Computed values

* TiSnPb2O6 (P21/c, no. 14): MACE-MPA-0 (machine-learned potential) mean atomic volume 13.2 Å^3/atom
* AlIn3P3As (Aem2, no. 39), -0.5% strain applied along the [010] axis: PBEsol longest In bond length in the first coordination shell 2.621 Å, mean transverse normal strain 0.139 %
* W2SSe3 (P3m1, no. 156): HSE06 calculated energy band gap 1.34 eV
* Cu3AgCo (I4mm, no. 107): PET-OMat-S (machine-learned potential) ΔHf 0.15 eV/atom
* SrBaAs4O12 (P2/m, no. 10): MACE-MPA-0+D3(BJ) (machine-learned potential) lowest optical-branch frequency at the BZ center (negative for an imaginary mode) 65.57 cm^-1
* Hf3SiO8 (C2/m, no. 12), ε_biax = +2% in the (010) plane: PBEsol calculated minimum direct band gap 2.710 eV
* ZrHfO3Te, 2D sheet, uniaxial ε = -1% along the shortest lattice translation: PBE (remark: doubtful) electron affinity χ 4.11 eV
* Ni13Y3B2 (P6/mmm, no. 191): LDA magnetization M 0.00 μ_B/atom [experiment: Ni13Y3B2 (phase not stated): saturation moment per atom = 0.0139 μB (5 K, in 5 T, weak ferromagnetism)]